Simulation summary

| Formula | Space group | System | Functional | Remark | Atomic spin population (Voronoi partitioning) [electrons] |
|---|---|---|---|---|---|
| monoclinic HfO2 | P21/c | Zr on Hf's site, charge -1, spin 1/2, about C1 symmetry, nucleus: Hf with 7 O at 2.05 to 2.25 Å, 3.57 Å from the atom with the most spin | DD-PBE0 on HSE06 geometries | - | 0.011 |
| Si | - | pair made of Al at a substitutional site and Al at a substitutional site, charge -1, spin 1/2, about D3d symmetry, nucleus: Si with 4 Si at 2.34 to 2.36 Å, 3.89 Å from the atom with the most spin, mean of 12 alike | r2SCAN on HSE06 geometries | - | 0.000 |
| alpha-quartz SiO2 | P3221 | vacancy of O next to a vacancy of O, charge +1, spin 1/2, about C1 symmetry, nucleus: Si with 4 O at 1.61 to 1.62 Å, 3.07 Å from the atom with the most spin | DD-PBE0 on HSE06 geometries | this charge is never the stable one | 0.006 |
| β-Si₃N₄ | - | pair made of P incorporated on the Si sublattice and P incorporated on the Si sublattice, charge -1, spin 1/2, about C1 symmetry, nucleus: P with 4 N at 1.54 to 1.70 Å, part of the defect, 4.57 Å from the atom with the most spin | r2SCAN on HSE06 geometries | this charge is never the stable one | 0.000 |
| 4H-SiC | - | Ga incorporated on the Si sublattice, 4H polytype, charge 0, spin 1/2, on the hexagonal site of Si, about C1 symmetry, nucleus: Si with 4 C at 1.87 to 1.91 Å, 1.87 Å from the atom with the most spin | r2SCAN on HSE06 geometries | - | 0.005 |
| monoclinic Ga₂O₃ | - | Ga vacancy, charge 0, spin 1/2, on the Ga site with 4 O at a mean 1.84 Å, about C1 symmetry, nucleus: Ga with 6 O at 1.92 to 2.20 Å, 2.2 Å from the atom with the most spin | DD-PBE0 on HSE06 geometries | this charge is never the stable one | -0.001 |
| InGaZnO₄ | P2/m, no. 10 | pair made of Si incorporated on the Ga sublattice and Zn on the Ga site, Ga and Zn ordered in rows, charge +1, spin 1/2, about C1 symmetry, nucleus: Si with 4 O at 1.64 to 1.68 Å, part of the defect, 5.18 Å from the atom with the most spin | DD-PBE0 on HSE06 geometries | - | 0.000 |
| zinc-blende Si₀.₅Ge₀.₅ | F4̄3m, no. 216 | Ge vacancy, an ordered alloy, charge -1, spin 1/2, about Cs symmetry, nucleus: Ge with 4 Si at 2.40 to 2.47 Å, 5.62 Å from the atom with the most spin | r2SCAN on HSE06 geometries | a lower, rearranged state exists; the state is in doubt; the ground state is unsure | 0.054 |